DFT results

- Mg9AgSi5 (I-4): r²SCAN energy of formation -0.14 eV/atom
- HfZrBCl2 (P3m1): r2SCAN+rVV10 energy of formation -1.64 eV/atom
- NaY3Bi2Te2 (R-3m): r2SCAN+rVV10 energy of formation -1.35 eV/atom
- Li2TiNb3N6 (Pmm2): r²SCAN energy of formation -1.34 eV/atom
- NaBO2 (sodium metaborate) (P21/c): r²SCAN energy of formation -2.39 eV/atom; vs observed: NaBO2 (R-3c): formation enthalpy -977 kJ/mol (298 K)
- NaSi2P3 (Cc): r2SCAN+rVV10 energy of formation -0.27 eV/atom
- KAgO (I4/mmm): r²SCAN energy of formation -0.89 eV/atom
- TaVTe (P4/nmm): r2SCAN+rVV10 energy of formation -0.16 eV/atom
- Sb2O3 (R3m): r²SCAN energy of formation -1.27 eV/atom; vs observed: Sb2O3 (cubic, Fd-3m): formation enthalpy -716.1 kJ/mol (298 K)
- GaTeI (P3m1): r2SCAN+rVV10 energy of formation -0.47 eV/atom
- Ba2PbO3 (Cm): r2SCAN+rVV10 energy of formation -2.32 eV/atom
- CsBiF4 (P21/c): rev-vdW-DF2 energy of formation -2.68 eV/atom
- orthorhombic barium indate: r²SCAN energy of formation -2.32 eV/atom
- Na2PdCl4 (I4/m), no spin: r²SCAN energy of formation -1.45 eV/atom
- CdAl2Te4 (P-3m1): rev-vdW-DF2 energy of formation -0.35 eV/atom
- Rb2LiScF6 (P4/mmm): r²SCAN energy of formation -3.55 eV/atom
- Sc2Co3Si (R-3m): GGA-PBE energy of formation -0.59 eV/atom
- PbYCuS3 (Cmcm): r2SCAN+rVV10 energy of formation -1.32 eV/atom
- GaGeCl3 (R-3): optB86b-vdW energy of formation -0.92 eV/atom
- TbFeN2 (P4/mmm): r²SCAN energy of formation -1.03 eV/atom
- NaTaWB6 (R-3m): r²SCAN energy of formation -0.38 eV/atom
- RbTl2(IO3)2I (Cm): r²SCAN energy of formation -0.76 eV/atom
- YInTe3 (P-3m1): optB86b-vdW energy of formation -0.81 eV/atom
- K4ZnPF3 (P63/mmc): r2SCAN+rVV10 energy of formation -2.15 eV/atom